First-principles data

Formula, Symmetry, Case, Functional, Remark, Surface energy [J/m²]
KO4Rb2Tc(100) surface, "I-4, tetragonal", slab thickness = 15.8 Å, SCAN+rVV10, doubtful: it includes the strain energy of another functional's geometry, 0.4
AsIn4P3(11-20) surface, "P3m1, trigonal", slab thickness = 4.2 Å, PBEsol+D3(BJ), doubtful: it includes the strain energy of another functional's geometry, 0.8
Ru2Si(100) surface, "C2/m, monoclinic", slab thickness = 14.6 Å, PBEsol, -, 3.0
Al3Ge2Mg3Pd(10-10) surface, "P-62m, hexagonal", slab thickness = 17.5 Å, PBEsol, -, 1.0
Ni7W6(10-11) surface, "R-3m, rhombohedral", slab thickness = 4.0 Å, SevenNet-0 (machine-learned potential), -, 3.0
CoNi3Al3, Imm2, "(100) surface, 6.6 Å film", EAM (force field), -, 2.3
CdGa4SSb4(11-20) surface, "R3m, rhombohedral", slab thickness = 8.6 Å, MACE-MPA-0+D3(BJ) (machine-learned potential), -, 0.6
BrCaI2Rb(010) surface, "P21/m, monoclinic", slab thickness = 6.9 Å, r²SCAN, -, 0.2
AsGaIn4P4(100) surface, "I-4m2, tetragonal", slab thickness = 6.2 Å, PBEsol, -, 0.7
Ag3Au8(100) surface, "C2/m, monoclinic", slab thickness = 8.8 Å, EAM (force field), -, 1.2
IrNi2Sb6(11-20) surface, "P-31m, trigonal", slab thickness = 13.3 Å, MACE-MPA-0 (machine-learned potential), -, 0.8
CoNi2Zn(110) surface, "P4/mmm, tetragonal", slab thickness = 5.3 Å, PET-OMat-S (machine-learned potential), -, 2.0